Within PW91+SOC, ordered Ga0.5Al0.5Sb in R3m (-2.25% axial strain along [0001] at fixed cross-section) (remark: doubtful: the gap is so narrow that the bands may be crossed or inverted) is found to have a computed minimum vertical band gap of 0.025 eV.